Ge4 Pb1 Sn3 (space group Amm2) by GFN1-xTB (tight binding) => average volume per atom 29.1 Å³ per atom
HfMoSe3Te (space group P3m1), +3.38% shear strain between [11-20] and [0001] by rev-vdW-DF2 => N(E) within ~0.2 eV of EF 0.376 states/eV per atom, E_strain 0.735 meV per atom, shear stress 0.288 GPa
Al1 As1 B1 Sb1 (space group P3m1) by PBEsol => hole eff. mass (directional harmonic avg.) 0.228 m0
Ga3 In1 N4 (space group Pm) by PET-MAD-S 1.6 (machine-learned potential) => average volume per atom 12.4 Å³ per atom
Ge1 O8 Ti3 (space group Cm), (100)-plane biaxial strain: +3% by revPBE => electron effective mass m* 0.84 m0
Fe1 Mn1 Ni3 Pd3 (space group Pmmm), ε_[010] = +0.8%, uniaxial by r²SCAN => net magnetization 1.30 μB per atom
Hf1 N6 W2 Zr3 (space group P-3m1) by PBE => average volume per atom 11.6 Å³ per atom
trilithium arsenide (space group P63/mmc) by GW (G0W0@PBE) => calculated minimum direct energy gap 2.632 eV